First-principles data

We ran r2SCAN meta-GGA on Fe2Ir [P4/mmm] and found that its total magnetic moment per atom is 2.34 μB/atom. When Ti<sub>3</sub>CrAl<sub>2</sub> [#65] is calculated with r2SCAN meta-GGA, the total magnetic moment per atom is 0.00 μB/atom. We ran OFR2 on NiRh<sub>2</sub> [#71] and found that its total magnetic moment per atom is 0.00 μB/atom. When Nb<sub>4</sub>NiBi<sub>2</sub> [#140] is calculated with r2SCAN meta-GGA, the total magnetic moment per atom is 0.00 μB/atom.